First-principles data

Formula  System  Theory  Remark  Result
SiO2(101) (α-cristobalite, single SiOH: 4.9 nm⁻²)  C atom (in C12H31GaN3; bonded to 3 H and C; C-C 1.51 Å) of reacted Ga(NEt2)3 (turned into C12H31GaN3 (with H from the slab, on O)), surface coverage 0.61 nm⁻²  r²SCAN ΔSCF on r²SCAN+rVV10 geometries  not checked against measurements; other products may be lower  core-level C 1s binding-energy shift (relative to C bonded to 3 H and C in gaseous Ga(NEt2)3) 1.05 eV; initial-state part of the C 1s shift (relative to C bonded to 3 H and C in gaseous Ga(NEt2)3) 1.47 eV; final-state (screening) part of the C 1s shift (relative to C bonded to 3 H and C in gaseous Ga(NEt2)3) -0.42 eV
pristine (-111) facet of m-HfO2  C atom (bonded to 3 H and Al) of intact adsorbed AlMe2(OiPr), surface coverage 0.76 nm⁻²  PBEsol ΔSCF on r²SCAN+rVV10 geometries  not checked against measurements  core-level C 1s binding-energy shift (relative to C bonded to 3 H and Al in gaseous AlMe2(OiPr), 1.95 Å from its heavy neighbour) -1.12 eV